Calculated properties

Pt3AuO6 in No. 65 by r2SCAN meta-GGA => occupation n_5d per Pt atom 7.8, centroid of the occupied Pt 5d PDOS (EF = 0) -4.01 eV, occupation n_5d per Au atom 9.4, centroid of the occupied Au 5d PDOS (EF = 0) -2.87 eV, occupation n_2p per O atom 4.9, centroid of the occupied O 2p PDOS (EF = 0) -5.26 eV